Simulation summary

## 4H-carborundum (P6_3mc), Sc replacing Si adjacent to Cl replacing C, 4H polytype, charge +1, spin 1/2, on the quasi-cubic site of C and the quasi-cubic site of Si, about Cs symmetry, nucleus: C with 4 Si at 1.87 to 1.89 Å, 4.37 Å from the atom with the most spin, mean of 2 alike
HSE results
A(¹³C) principal value (smallest in magnitude): 34.7 MHz
intermediate-magnitude principal value of the ¹³C hyperfine tensor: 34.8 MHz
A(¹³C) principal value (largest in magnitude): 38.5 MHz
core-polarization contribution to the ¹³C isotropic hyperfine coupling constant: -0.32 MHz

## cubic diamond (carbon), nitrogen-vacancy (NV) center, charge 0, spin 1/2, about Cs symmetry, nucleus: C with 4 C at 1.53 to 1.55 Å, 2.42 Å from the atom with the most spin, mean of 2 alike, the lower in isotropic coupling's size of 2 such
HSE results
remark: may be spin-contaminated
A(¹³C) principal value (smallest in magnitude): 28.0 MHz
intermediate-magnitude principal value of the ¹³C hyperfine tensor: 28.3 MHz
A(¹³C) principal value (largest in magnitude): 42.8 MHz
core-polarization contribution to the ¹³C isotropic hyperfine coupling constant: -4.62 MHz